Calculated properties

r2SCAN+rVV10 gives MgGaSbSe in Pmn2<sub>1</sub> a B<sub>0</sub> of 51 GPa.
r2SCAN meta-GGA gives famatinite In<sub>0.25</sub>Ga<sub>0.75</sub>As a B<sub>0</sub> of 68 GPa.